Computed values

crystal, space group, theory, result
orthorhombic Ac-Pd-Hg compound Ac₂Pd₂Hg, Pmmn, r²SCAN+rVV10, formation energy from the elements -0.77 eV atom⁻¹
trigonal thallium magnesium telluride (Tl₂Mg₂Te₃), P3̄m1, r²SCAN+rVV10, formation energy from the elements -0.66 eV atom⁻¹
trigonal PbS₂O₆F₂, P3̄, optB86b-vdW, cell volume per atom 15.0 Å³ per atom
orthorhombic rubidium lithium indium oxide (Rb₂Li₃InO₄), Ibam, r2SCAN meta-GGA, net spin moment 0.00 Bohr magnetons per atom